Fe6Ge2Si [P-62m]
functional: r2SCAN
theoretical density: 7.72 g cm⁻³
energy above the lowest-energy combination of other phases: 53 meV per atom
atomization energy per atom: 4.57 eV/atom
density of states at the Fermi level: 0.33 per eV per atom

MnGa₂Al₆ [P6̄2m, hexagonal]
functional: r2SCAN
theoretical density: 4.21 g cm⁻³
energy above the lowest-energy combination of other phases: 88 meV per atom
atomization energy per atom: 3.40 eV/atom
density of states at the Fermi level: 0.31 per eV per atom

HfWO₄ [P2/c, monoclinic]
functional: r2SCAN
theoretical density: 9.94 g cm⁻³
energy above the lowest-energy combination of other phases: 209 meV per atom
atomization energy per atom: 7.02 eV/atom

KCa(CO3)F [P-6m2]
functional: r2SCAN
theoretical density: 2.64 g cm⁻³
energy above the lowest-energy combination of other phases: 0 meV per atom
atomization energy per atom: 5.47 eV/atom

Y₃Au [Pnma, orthorhombic]
functional: r2SCAN
theoretical density: 6.62 g cm⁻³
energy above the lowest-energy combination of other phases: 23 meV per atom
atomization energy per atom: 4.45 eV/atom
density of states at the Fermi level: 0.95 per eV per atom

Cu₃SiO₄ [Cmme, orthorhombic]
functional: r²SCAN+U
theoretical density: 4.67 g cm⁻³
energy above the lowest-energy combination of other phases: 75 meV per atom

TmCoO₃ [Pnma, orthorhombic]
functional: r²SCAN+U
theoretical density: 9.22 g cm⁻³
energy above the lowest-energy combination of other phases: 1 meV per atom

Sr₃Ga₄O₉ [P1̄, triclinic]
functional: r2SCAN
theoretical density: 4.70 g cm⁻³
energy above the lowest-energy combination of other phases: -9 meV per atom
atomization energy per atom: 5.19 eV/atom

BiSc(BO₃)₂ [R3̄, rhombohedral]
functional: r²SCAN+rVV10
theoretical density: 5.46 g cm⁻³
energy above the lowest-energy combination of other phases: 3 meV per atom
atomization energy per atom: 6.33 eV/atom

NiSc2IrO6 [P21/c]
functional: r²SCAN+U
theoretical density: 6.98 g cm⁻³
energy above the lowest-energy combination of other phases: 102 meV per atom
density of states at the Fermi level: 0.07 per eV per atom

ordered Cd₀.₅Zn₀.₅Te [I4̄2d, tetragonal]
functional: r²SCAN+rVV10
theoretical density: 5.77 g cm⁻³
energy above the lowest-energy combination of other phases: 4 meV per atom
atomization energy per atom: 2.53 eV/atom

CaBe2Ge2-type SrPd₂Sb₂
functional: r2SCAN
theoretical density: 7.70 g cm⁻³
energy above the lowest-energy combination of other phases: -26 meV per atom
atomization energy per atom: 3.85 eV/atom
density of states at the Fermi level: 0.41 per eV per atom

ordered MgTe₀.₂₅Se₀.₇₅ [R3̄m, rhombohedral]
functional: r²SCAN+rVV10
theoretical density: 4.42 g cm⁻³
energy above the lowest-energy combination of other phases: 34 meV per atom
atomization energy per atom: 3.56 eV/atom

Sc₂SnN [P6₃/mmc, hexagonal]
functional: r²SCAN+rVV10
theoretical density: 5.51 g cm⁻³
atomization energy per atom: 5.64 eV/atom
density of states at the Fermi level: 0.29 per eV per atom

LaScSb [I4/mmm]
functional: r2SCAN
theoretical density: 5.83 g cm⁻³
energy above the lowest-energy combination of other phases: -16 meV per atom
atomization energy per atom: 4.54 eV/atom
density of states at the Fermi level: 0.66 per eV per atom

Ca₄Bi₂O [I4/mmm, tetragonal]
functional: r2SCAN
theoretical density: 5.33 g cm⁻³
energy above the lowest-energy combination of other phases: -59 meV per atom
atomization energy per atom: 3.98 eV/atom